Simulation summary

DFT-PBE predicts that trigonal Mo2Se3Te [P3m1] has an electron effective mass of 0.52 m_e. DFT-PBE predicts that tetragonal Ga3As2Sb [I-4m2] has a shear modulus (Hill average) of 35.02 GPa, a Young's modulus (Hill average) of 86.41 GPa, an elastic constant C11 of 106.0 GPa, an elastic constant C12 of 19.06 GPa, an elastic constant C13 of 37.31 GPa and an elastic constant C33 of 87.45 GPa. HSE06@PBE gives orthorhombic WMo3Te8 [Pmm2] ((010) plane strained biaxially by +0.8%) a theoretical smallest direct gap of 1.335 eV. PET-OMAD-S (machine-learned potential) gives BaAlGe [P-6m2] (+0.75% biaxial strain in the (0001) plane) (remark: without LO-TO splitting) a highest zone-center phonon of 326 cm-1. DFT-PBEsol gives monoclinic Nb2VRe [P2/m] ([010] axis strained uniaxially by +1%) a longest distance from Re to its first shell of neighbours of 2.740 Å and a mean transverse strain of -0.350 %. DFT-PBE gives tetragonal TiMnN [I-4m2] a density of 5.556 g/cm³, a mean distance to the nearest neighbour of 2.006 Å, a lattice constant a of 4.069 Å, a lattice constant c of 8.432 Å and a mean distance from the Ti site to its 3 nearest neighbours of 2.020 Å. DFT-r2SCAN gives Ta2Nb2WC5 [R-3m] (+2% biaxial strain in the (0001) plane) (remark: doubtful: the k-mesh, or the interpolation on it, may be too coarse) a density of states within about 0.2 eV of the Fermi level of 0.374 states/eV per atom. PET-MAD-S 1.6 (machine-learned potential) predicts that trigonal Ga5AlP6 [P3m1] has a volume of 20.3 Å³/atom.